1. antiperovskite Ca3PbO (space group Pm-3m): SevenNet-l3i5 (machine-learned potential) highest zone-centre vibration of the computed cell 270.4 cm⁻¹
2. Sc3BiO4Se2 (space group Amm2): SevenNet-0 (machine-learned potential) highest zone-centre vibration of the computed cell 590.1 cm⁻¹
3. HfZrTi2O8 (space group Pm): PBEsol highest zone-centre vibration of the computed cell 972.9 cm⁻¹, energy of mixing from HfTiO4 and ZrTiO4 in the Pmc21 structure 0.160 meV/atom
4. AlBP2 (space group P-4m2): r²SCAN highest zone-centre vibration of the computed cell 671.8 cm⁻¹
5. Be2CaAs2 (space group C2/m): PBE highest zone-centre vibration of the computed cell 492.2 cm⁻¹
6. TiHfBa6O10 (space group I-42m): SevenNet-0 (machine-learned potential) highest zone-centre vibration of the computed cell 751.8 cm⁻¹
7. Zn6Se3TeS2 (space group P2): Stillinger-Weber (force field) (remark: doubtful: it relaxed to a cell whose proportions differ from the given one's by over 8%) highest zone-centre vibration of the computed cell 414.6 cm⁻¹, energy of mixing from Zn2SeTe and Zn2SeS in the P2 structure 2.489 meV/atom
8. KGeI3 (space group R3m): PET-MAD-S 1.6 (machine-learned potential) highest zone-centre vibration of the computed cell 170.8 cm⁻¹
9. Na3SbSeS3 (space group R3m): r²SCAN highest zone-centre vibration of the computed cell 380.2 cm⁻¹, energy of mixing from Na3SbS4 and Na3SbSe4 in the I-43m structure -1.182 meV/atom
10. InAl3Sc6N10 (space group Amm2): PET-OMat-S (machine-learned potential) highest zone-centre vibration of the computed cell 746.2 cm⁻¹
11. ordered Hf0.5Zr0.5S3 (space group Pm): PBE+D3(BJ) highest zone-centre vibration of the computed cell 512.2 cm⁻¹, energy of mixing from HfS3 and ZrS3 in the P21/m structure 0.384 meV/atom
12. Si3C5 (space group P-43m): Tersoff (force field) highest zone-centre vibration of the computed cell 2322 cm⁻¹, energy of mixing from C and Si in the Fd-3m structure 89.14 meV/atom
13. Ba3NP (space group Pm-3m): PET-OMAD-S+D3(BJ) (machine-learned potential) highest zone-centre vibration of the computed cell 429.2 cm⁻¹
14. Ag8S3O (space group F-43m): SevenNet-l3i5 (machine-learned potential) highest zone-centre vibration of the computed cell 393.9 cm⁻¹
15. Zr2As3PS12 (space group Pm): r²SCAN highest zone-centre vibration of the computed cell 627.1 cm⁻¹, energy of mixing from ZrP2S6 and ZrAs2S6 in the P42/m structure 0.719 meV/atom
16. ordered Cs0.5Rb0.5F (space group P4/mmm): PBEsol highest zone-centre vibration of the computed cell 170.0 cm⁻¹, energy of mixing from RbF and CsF in the Fm-3m structure 13.87 meV/atom
17. ordered InSb0.75As0.25 (space group P-43m): PBE (remark: doubtful) highest zone-centre vibration of the computed cell 176.0 cm⁻¹
18. Mg4RbKAs2S2 (space group C222): PET-MAD-S 1.6 (machine-learned potential) highest zone-centre vibration of the computed cell 406.5 cm⁻¹, energy of mixing from RbMg2AsS and KMg2AsS in the I-4m2 structure 1.984 meV/atom
19. zinc-blende cadmium(II) telluride (space group F-43m): PET-MAD-S 1.6 (machine-learned potential) highest zone-centre vibration of the computed cell 139.0 cm⁻¹
20. Al3GaAs3Sb (space group Pm): GFN1-xTB (tight binding) highest zone-centre vibration of the computed cell 368.2 cm⁻¹, energy of mixing from Al4As3Sb and Ga4As3Sb in the Pmm2 structure -20.27 meV/atom
21. NbLi3Te4 (space group P-43m): PBE highest zone-centre vibration of the computed cell 361.0 cm⁻¹, Poisson's ratio (Hill average) 0.265
22. cadmium diphosphide (CdP2) (space group I4122): PBEsol highest zone-centre vibration of the computed cell 445.4 cm⁻¹
23. ordered GeSe0.75S0.25, 2D form: PBE highest zone-centre vibration of the computed cell 292.4 cm⁻¹, energy of mixing from GeSe and GeS as such sheets 3.513 meV/atom
24. Rb4Cl3F (space group Pm-3m): PBEsol highest zone-centre vibration of the computed cell 143.9 cm⁻¹
25. InLiCs2Cl6 (space group Fm-3m): PBEsol highest zone-centre vibration of the computed cell 277.6 cm⁻¹
26. ordered Sc0.5Al0.5N (space group C2/m): PBEsol highest zone-centre vibration of the computed cell 710.8 cm⁻¹
27. Bi4Sb4S6Te3Se3 (space group Pm): SevenNet-0+D3(BJ) (machine-learned potential) highest zone-centre vibration of the computed cell 255.6 cm⁻¹, energy of mixing from Bi2Sb2S3Se3 and Bi2Sb2S3Te3 in the Cm structure 13.13 meV/atom
28. ordered ZnTe0.25S0.75 (space group P-43m): PBE highest zone-centre vibration of the computed cell 275.0 cm⁻¹, energy of mixing from ZnTe and ZnS in the F-43m structure 51.22 meV/atom
29. Si4GeC3 (space group P-43m): PET-OMAD-S (machine-learned potential) highest zone-centre vibration of the computed cell 663.2 cm⁻¹, energy of mixing from SiC and SiGe in the F-43m structure 367.8 meV/atom
30. TaNaCs2S4 (space group Fddd): MACE-MPA-0 (machine-learned potential) highest zone-centre vibration of the computed cell 418.4 cm⁻¹
31. NaLi3C2O6 (space group C2/m): PBE highest zone-centre vibration of the computed cell 1455 cm⁻¹
32. antiperovskite Rb3AuO (space group Pm-3m): PW91 highest zone-centre vibration of the computed cell 157.8 cm⁻¹